Calculated properties

1. trigonal cesium bismuth bromide: r²SCAN + SOC Seebeck coefficient S of the undoped material at 900 K -238 uV/K
2. MgCu2 in Fd-3m: RPBE shear modulus (isotropic average) 35.5 GPa, aggregate Young's modulus 93.3 GPa, isotropic Poisson's ratio 0.314, elastic stiffness constant C11 120 GPa, elastic stiffness constant C12 65.3 GPa, elastic stiffness constant C13 65.3 GPa; vs lab value: shear modulus = 36 GPa (Voigt average from measured stiffnesses), C11 = 123 GPa, C12 = 71.7 GPa
3. Ba4Zr3O10 in I4/mmm, antisite Ba on the Zr sublattice, 4e site, x = 0, y = 0, z = 0.14, in the growth limit that most favours the defect: r²SCAN with HSE06 band edges (remark: further charges may be stable) formation energy E_f of the defect with charge 0 for a Fermi level at the top of the valence band 3.79 eV, formation energy E_f of the defect with charge -2 for a Fermi level at the top of the valence band 7.42 eV
4. NaAuGa3 in I4mm: r2SCAN meta-GGA absolute value of eQV_zz/h at the gold nucleus 257 MHz, max. NQR freq. (Au) 129 MHz
5. NiS2O6F2 in P-3, absolute temperature 300 K: r²SCAN+U+rVV10 percentage share of four-phonon interactions in the scattering of heat-conducting phonons 8, tunnelling contribution as a percentage of thermal conductivity 6
6. orthorhombic dicalcium silicide, N incorporated on the Si sublattice: DD-RSH-CAM (0/+) level relative to the valence band maximum 0.10 eV, (0/+) level's depth below the conduction band minimum 0.57 eV
7. Os(0001) on LiGaO2(100) (β-NaFeO2 structure): r²SCAN+rVV10 with HSE06 band edges n-type Schottky barrier height 1.79 eV
8. AgCuCdSiTe4 in I-4: GW (G₀W₀@r²SCAN) calculated minimum direct energy gap 1.23 eV, calculated band gap with SOC 1.05 eV, calculated E_g^dir (with SOC) 1.05 eV
9. InSe/Bi2Te2S vdW heterojunction: r²SCAN+rVV10 with HSE06 band edges conduction band offset ΔE_c (positive if lower in the bottom layer) 0.973 eV
10. K4AmF10 in C2/m: r2SCAN meta-GGA magnetization M 0.00 μB/atom
11. Ta2Co2RuIrZn2 in P-4m2, 193Ir Mössbauer spectrum: r2SCAN meta-GGA nuclear quadrupole splitting of Ir -0.14 mm/s
12. Fr3BiF7 in Cm: r2SCAN meta-GGA convex hull distance ΔE_hull 38 meV per atom, mass density 6.26 g/cm³, energy of formation including the spin-orbit interaction -2.582 eV atom⁻¹